Computed values

DFT (r2SCAN) predicts that rhombohedral HfSn3Se4S4 (space group No. 160) (1:1 superlattice) has a crystal density of 5.346 g/cm3, an average nearest-neighbor distance of 2.610 Å, an a-axis length of 7.574 Å, a c of 18.36 Å, a mean bond length at the S site for 3-fold coordination of 2.593 Å and a mean bond length at the Se site for 3-fold coordination of 2.700 Å. DFT (LDA) gives a 2D sheet of WO2 a CBM depth below vacuum of 5.33 eV. DFT-PBE predicts that orthorhombic Ga2AlInP4 (space group No. 17) (2:2 superlattice) has a crystal density of 3.797 g/cm3, an average nearest-neighbor distance of 2.409 Å, an a-axis length of 5.629 Å, a b-axis length of 11.22 Å, a c of 5.612 Å and a mean bond length at the Al site for 4-fold coordination of 2.388 Å. LDA (VWN) gives tetragonal NiPtFe2 (space group No. 123) (4:4 superlattice) a magnetic moment of 1.62 μ_B/atom.